Computed values

CdFeBO4 (Pnma) by r2SCAN meta-GGA => calculated gap between occupied and unoccupied bands at the sampled k-points (may overestimate the band gap, reported as 0 below 0.1 eV) 1.40 eV
SrAl2HfO6 (R32) by optB88-vdW => calculated lowest direct bandgap 3.690 eV